compound  symmetry  case  method  remark  result
TiGa  P-1  neutral H interstitial, 32-atom cell, Ti-rich  r²SCAN  -  formation energy -0.49 eV
CdInPS  R3m  (11-20) surface, 6.2 Å film  HSE06  -  electron affinity 3.80 eV
(1 1 0)-oriented LaNiBi surface  F-43m, No. 216  slab thickness = 7.0 Å  r²SCAN  -  E_surf 0.97 J/m^2
YbPtSb  F-43m  (110) surface, 9.2 Å film  r²SCAN  -  ⟨dNN⟩ 2.732 Å; distance between the top and bottom atomic planes of the slab 7.181 Å; shortest nearest-neighbor distance 2.676 Å
NbPtSi  Pnma, No. 62  Zn_{Pt}, substituted fraction x = 1/8  HSE06  doubtful: it includes the strain energy of another functional's geometry  substitution energy 1.63 eV
Ba2Au5Ag5  Pmmm, No. 47  Cs_{Ba} (next to 12 Ag and 6 Au), substituted fraction x = 1/4  LDA  doubtful: it includes the strain energy of another functional's geometry  substitution energy 1.83 eV
Fe4Al3Si  P4/mmm, No. 123  Ge_{Al} (14-fold site), substituted fraction x = 1/12  PBEsol+DMFT  -  largest local d moment surviving at long times in the paramagnet 0.530 μB; largest unscreened (instantaneous) d-shell local moment 1.693 μB
(1 0 0)-oriented CdHg4Se4Te surface  I-4m2, No. 119  slab thickness = 8.8 Å  SCAN+rVV10  -  calculated Eg (direct) 0.636 eV
KAgHfF6  P312, No. 149  neutral He_{i}, 27-atom supercell, referenced to the pure elements  GGA-PBEsol  -  formation energy 0.08 eV
In4GaAlP6  P3m1, No. 156  As_{P} (site 4 of 6), substituted fraction x = 1/18  r²SCAN  -  lattice parameter along the a axis 4.078 Å; c-axis lattice parameter 20.02 Å; average distance from the impurity site to the 4 nearest atoms 2.501 Å; per-atom volume change ΔV/V0 0.576 %
CoNi  R-3m  (0001) surface, 8.0 Å film  r²SCAN  -  density of states N(E) averaged over approximately EF ± 0.2 eV 1.042 states/eV per atom; spin polarization near EF -73.87 %; largest on-site spin moment 1.912 μB
PtV2Te6  -  neutral Pt_{V} in a sheet, 27-site supercell  r²SCAN  -  z_max − z_min of the atomic positions 3.780 Å; avg. 1NN radial relaxation around the defect (+ outward, − inward) -0.029 Å; displacement d_max of the most displaced host atom 0.189 Å
Sr2Pt3NiAl4  P-4m2, No. 115  neutral Vac_{Al} (site 2 of 3), 30-atom supercell, referenced to the pure elements  HSE06  doubtful: it includes the strain energy of another functional's geometry  formation energy 2.12 eV
TiNiGa  P-62m, No. 189  -  GGA-PBEsol  -  density of states N(E) averaged over approximately EF ± 0.2 eV 0.652 states/eV per atom
(1 1 0)-oriented CoNi2Cu2Al5 surface  P4mm, No. 99  slab thickness = 6.1 Å  r²SCAN  -  calculated bandgap energy 0.00 eV
Mo2IrNiGe2  P-4m2  (001) surface, 12.6 Å film  r²SCAN  -  ⟨dNN⟩ 2.553 Å; distance between the top and bottom atomic planes of the slab 10.26 Å; shortest nearest-neighbor distance 2.508 Å
Ta2WCu  P4/mmm, No. 123  -  PET-OMat-S (machine-learned potential)  -  elastic constant C44 80.37 GPa; isotropic Poisson ratio (VRH) 0.328; longitudinal wave speed cL in a polycrystal 4.415 km/s; S-wave velocity of the polycrystalline material 2.235 km/s; Debye temperature (elastic) 294.8 K
LaPdSi  P213, No. 198  -  optB88-vdW  -  density of states N(E) averaged over approximately EF ± 0.4 eV 0.562 states/eV per atom
MnSnS4  -  2D sheet  r²SCAN  -  electron affinity 6.08 eV
Cu2ZnSnS4  I-4  Bi substituting for Zn, 1 in 4  r²SCAN  -  substitution energy 3.09 eV
(0 1 0)-oriented CuHg2InSe4 surface  Cm, No. 8  slab thickness = 6.3 Å  r²SCAN  -  E_surf 0.27 J/m^2
Rh2Ga2Ge  P-3m1, No. 164  -  MACE-MPA-0 (machine-learned potential)  -  ΔHf -0.53 eV per atom
Sr3Mg2  P4/mbm, No. 127  -  GGA-PBEsol  -  density of states N(E) averaged over approximately EF ± 0.4 eV 1.054 states/eV per atom
(1 0 0)-oriented FeRhCu2 surface  I-4m2, No. 119  slab thickness = 5.5 Å  GGA-PBEsol  -  workfunction 4.77 eV